First-principles data

Calculations on OsSi in Pm-3m, no. 221 with r2SCAN yield a density of states within about 0.4 eV of the Fermi energy of 0.132 states/eV per atom.
Calculations on Ag with PBEsol+SOC yield a density of states within about 0.4 eV of the Fermi energy of 0.293 states/eV per atom.